Simulation summary

| Crystal | System | Theory | Remark | E_bind(H) referenced to H interstitial 3.9 Å deep in a-SiO₂, EF = EV of GaN, positive for binding [eV] |
|---|---|---|---|---|
| (V_O + H) near the interface of polar-oriented GaN with overlying SiO₂ | depth 2.5 Å in a-SiO₂ from interface 1 with the Ga face (0001) of GaN | r2SCAN | one site in one model; the defect moves or rebonds away from this site; the passivant doesn't stay bonded at the defect; not checked against measurements | -0.62 |